Within PET-MAD-S 1.6 (machine-learned potential), a neutral niobium vacancy in Ir₂NbW (space group Pmmm) (32-atom cell, chemical potentials of the pure elements) is found to have a defect formation energy of 3.0 eV.